Computed values

When Pd7Bi2Te2 in C2/m is calculated with r2SCAN, the shortest Pd–Te distance is 2.60 angstrom and the shortest Pd–Bi distance is 2.71 angstrom.
When TlAgThCl6 in P-31c is calculated with r2SCAN+rVV10, the shortest Th–Cl distance is 2.70 angstrom, the shortest Ag–Cl distance is 2.74 angstrom and the shortest Tl–Cl distance is 3.14 angstrom.
We ran r2SCAN on Y3PtGa3Ge2 in P-62m and found that its shortest Pt–Ga distance is 2.67 angstrom, its shortest Ga–Ge distance is 2.75 angstrom and its shortest Y–Pt distance is 2.89 angstrom.
When Li3InH6 in P21/c is calculated with r2SCAN, the shortest Li–H distance is 1.87 angstrom and the shortest In–H distance is 1.92 angstrom.
When La2CuGa7 in P-4m2 is calculated with r2SCAN, the distance between nearest gallium atoms is 2.49 angstrom, the shortest Cu–Ga distance is 2.53 angstrom and the shortest La–Ga distance is 3.31 angstrom.
We ran r2SCAN on ZrRh4Zn3 in P4/mmm and found that its shortest Rh–Zn distance is 2.60 angstrom and its shortest Zr–Rh distance is 2.69 angstrom.
When Na2MgP2O7 in R32 is calculated with r2SCAN, the shortest P–O distance is 1.51 angstrom, the shortest Mg–O distance is 2.07 angstrom and the shortest Na–O distance is 2.46 angstrom.
When Ni2Co3Te3O16 in Cm is calculated with r2SCAN+U, the shortest Co–O distance is 1.86 angstrom, the shortest Te–O distance is 1.87 angstrom and the shortest Ni–O distance is 2.01 angstrom.